First-principles data

Within r2SCANh, calcite-type gallium borate (R-3c) (remark: without LO-TO splitting) is found to have an ω_max(Γ) of 1267 cm⁻¹.